{"compound": "BSCCO-2212 (Sr2CaBi2Cu2O8)", "space_group": "No. 37", "method": "DFT-HSE06", "max. abs. magnetic moment per Cu atom (within atomic spheres) [μB]": 0.65}
{"compound": "FrMnVF6", "space_group": "No. 74", "method": "DFT-HSE06", "max. abs. magnetic moment per Mn atom (within atomic spheres) [μB]": 4.22, "max. abs. magnetic moment per V atom (within atomic spheres) [μB]": 1.53}
{"compound": "LaYScTe3", "space_group": "No. 11", "method": "DFT-HSE06", "max. abs. magnetic moment per Sc atom (within atomic spheres) [μB]": 0.58, "max. abs. magnetic moment per Y atom (within atomic spheres) [μB]": 0.18}
{"compound": "Rb2TlVI6", "space_group": "No. 148", "method": "DFT-HSE06", "max. abs. magnetic moment per V atom (within atomic spheres) [μB]": 1.99}
{"compound": "Co2Fe3Nb(PO4)6", "space_group": "No. 146", "method": "DFT-HSE06", "max. abs. magnetic moment per Fe atom (within atomic spheres) [μB]": 4.06, "max. abs. magnetic moment per Co atom (within atomic spheres) [μB]": 2.69}
{"compound": "K2TlFeF6", "space_group": "No. 14", "method": "DFT-HSE06", "max. abs. magnetic moment per Fe atom (within atomic spheres) [μB]": 4.12}
{"compound": "IrH2Cl6", "space_group": "C2/c", "method": "DFT-HSE06", "max. abs. magnetic moment per Ir atom (within atomic spheres) [μB]": 0.50, "max. abs. magnetic moment per Cl atom (within atomic spheres) [μB]": 0.11}
{"compound": "NiFe5(PO4)6", "space_group": "No. 1", "method": "DFT-HSE06", "max. abs. magnetic moment per Fe atom (within atomic spheres) [μB]": 4.15, "max. abs. magnetic moment per Ni atom (within atomic spheres) [μB]": 2.12, "max. abs. magnetic moment per O atom (within atomic spheres) [μB]": 0.21}
{"compound": "Rb2SrCuF6", "space_group": "No. 139", "method": "DFT-HSE06", "max. abs. magnetic moment per Cu atom (within atomic spheres) [μB]": 0.84}
{"compound": "Rb4NaZn3F12", "space_group": "No. 229", "method": "DFT-HSE06", "max. abs. magnetic moment per Zn atom (within atomic spheres) [μB]": 0.10}
{"compound": "Cs2KCeBr6", "space_group": "No. 225", "method": "DFT-HSE06", "max. abs. magnetic moment per Ce atom (within atomic spheres) [μB]": 0.99}
{"compound": "U2PuO6", "space_group": "No. 71", "method": "DFT-HSE06", "max. abs. magnetic moment per Pu atom (within atomic spheres) [μB]": 3.76, "max. abs. magnetic moment per U atom (within atomic spheres) [μB]": 1.69}